organosilicate glass (SiCOH) with two methyl groups to three Si (modelled as Si27C18O45H54), one N2 molecule, at one cell's bottleneck, centred 1.83 Å from the nearest atom of the undisturbed glass, closest contact N to H 2.52 Å | r2SCAN+rVV10 (remark: not checked against measurements; the glass is a bond-switching model; one of the path's saddles is unconfirmed, so the barrier may be too low; the top is approximate, as no saddle converged) | permeation barrier (highest point on the lowest-barrier path through the glass, relative to the free gas): 0.24 eV | diffusion barrier (highest point on the lowest-barrier path through the glass, relative to the lowest-energy site): 0.50 eV | zero-point energy correction to the permeation barrier: 0.03 eV
amorphous SiO2, one HF molecule, at one cell's bottleneck, in a ring of 10 Si and 10 O atoms, centred 2.52 Å from the nearest atom of the undisturbed glass, closest contact H to O 2.42 Å | r2SCAN+rVV10 (remark: not checked against measurements; a learned potential made the glass; a lower path may be missing) | permeation barrier (highest point on the lowest-barrier path through the glass, relative to the free gas): -0.26 eV | diffusion barrier (highest point on the lowest-barrier path through the glass, relative to the lowest-energy site): 0.22 eV | zero-point energy correction to the permeation barrier: 0.03 eV
a-ZrSiO4, one He atom, at one cell's bottleneck, in a ring of 3 Zr, 2 Si and 5 O atoms, centred 1.99 Å from the nearest atom of the undisturbed glass, closest contact He to O 2.15 Å | rev-vdW-DF2 on r2SCAN+rVV10 geometries (remark: the same calculation in r2SCAN+rVV10 missed its lab check on average over such films; a learned potential made the glass) | permeation barrier (highest point on the lowest-barrier path through the glass, relative to the free gas): 0.69 eV | diffusion barrier (highest point on the lowest-barrier path through the glass, relative to the lowest-energy site): 0.74 eV
amorphous SiN:H network in which H makes up 20% of the atoms (Si44N62H26 cell), one Ar atom, at one cell's bottleneck, in a ring of 9 Si and 9 N atoms, centred 1.69 Å from the nearest atom of the undisturbed glass, closest contact Ar to H 2.23 Å | rev-vdW-DF2 on r2SCAN+rVV10 geometries (remark: not checked against measurements; the glass is a bond-switching model) | permeation barrier (highest point on the lowest-barrier path through the glass, relative to the free gas): 1.77 eV | diffusion barrier (highest point on the lowest-barrier path through the glass, relative to the lowest-energy site): 2.07 eV
hydrogenated amorphous Si network (H12Si108) in which 10% of the atoms are H, one H2O molecule | r2SCAN+rVV10 (remark: not checked against measurements; a learned potential made the glass; for the intact gas, which may also react with the glass; in some cells the gas is partly an ion, which semilocal DFT favours, or a lower path may be missing, or what the saddle joins is unconfirmed, or one of the path's saddles is unconfirmed, so the barrier may be too low) | energy barrier for permeation from the gas phase to the highest saddle point on the most favourable path through the glass, median across 5 simulation cells: 2.60 eV | ZPE-corrected permeation barrier (highest point on the lowest-barrier path through the glass, relative to the free gas, median of 5 cells): 2.64 eV | median migration energy Em of 5 model cells (deepest site to the peak of the lowest-barrier path across the glass): 3.13 eV | ZPVE-corrected diffusion energy barrier (top of the easiest percolation path through the glass, lowest-energy site taken as zero, median over 5 cells): 3.10 eV
amorphous carbon-doped silicon oxide (SiCOH) with a methyl/Si molar ratio of one third (represented by Si30C10O55H30), one H2 molecule, at one cell's bottleneck, centred 2.01 Å from the nearest atom of the undisturbed glass, closest contact H to H 2.19 Å | r2SCAN on r2SCAN+rVV10 geometries (remark: not checked against measurements; the glass is a bond-switching model) | permeation barrier (highest point on the lowest-barrier path through the glass, relative to the free gas): 0.09 eV | diffusion barrier (highest point on the lowest-barrier path through the glass, relative to the lowest-energy site): 0.13 eV
sp²-hybridized amorphous BN, one He atom, at one cell's bottleneck, in a ring of 6 B and 6 N atoms, centred 1.81 Å from the nearest atom of the undisturbed glass, closest contact He to N 2.02 Å | rev-vdW-DF2 on r2SCAN+rVV10 geometries (remark: not checked against measurements; the glass is a bond-switching model) | permeation barrier (highest point on the lowest-barrier path through the glass, relative to the free gas): 1.65 eV | diffusion barrier (highest point on the lowest-barrier path through the glass, relative to the lowest-energy site): 1.71 eV
a-GeS2, one He atom, at one cell's bottleneck, centred 2.71 Å from the nearest atom of the undisturbed glass, closest contact He to S 2.75 Å | rev-vdW-DF2 on r2SCAN+rVV10 geometries (remark: not checked against measurements; a learned potential made the glass) | permeation barrier (highest point on the lowest-barrier path through the glass, relative to the free gas): 0.15 eV | diffusion barrier (highest point on the lowest-barrier path through the glass, relative to the lowest-energy site): 0.20 eV